DFT results

compound  symmetry  theory  remark  E − E(P-6m2) [meV atom⁻¹]
BaAuSn  Pnma  DFT-HSE06  doubtful: it includes the strain energy of another functional's geometry  22.53
1T-TaS2  P-3m1  HSE06+D3(BJ)  doubtful: it includes the strain energy of another functional's geometry  32.96